Calculated properties

We ran PET-OMat-S (machine-learned potential) on the (10-10) surface of VMoN2 in P-3m1 (4.9 Å film) and found that its surface energy is 1.80 J/m².
We ran PBE on a (1 0 0) slab of ZrO2 in P4_2/nmc (3.6 Å thick layer) (remark: doubtful: it includes the strain energy of another functional's geometry) and found that its surface energy is 0.76 J/m². When ZrO2 (tetragonal, P42/nmc) is measured, the mean surface energy is 0.9 J/m² (nanostructure, surface enthalpy, nanocrystalline samples, area from XRD crystallite size, oxide melt solution calorimetry).
We ran r²SCAN on a (0 1 0) slab of Cd2ZnSeTe2 in Imm2 (4.4 Å thick layer) and found that its surface energy is 0.26 J/m².
When the (111) surface of Co3Mn in Pm-3m (3.9 Å film) is calculated with PBEsol (remark: doubtful), the surface energy is 2.79 J/m².
We ran LDA on a (0 0 1) slab of SrCuO2 in Cmcm (8.0 Å thick layer) and found that its surface energy is 1.17 J/m².
We ran MACE-MPA-0 (machine-learned potential) on a (11-20) slab of NaSbSeTe in R3m (10.6 Å thick layer) and found that its surface energy is 0.32 J/m².
We ran PBE on a (1 0 0) slab of InGaAsSb in Pmm2 (15.3 Å thick layer) and found that its surface energy is 0.38 J/m².
When a (11-20) slab of HfOTe in P3m1 (3.5 Å thick layer) is calculated with optB88-vdW (remark: doubtful: it includes the strain energy of another functional's geometry), the surface energy is 0.34 J/m².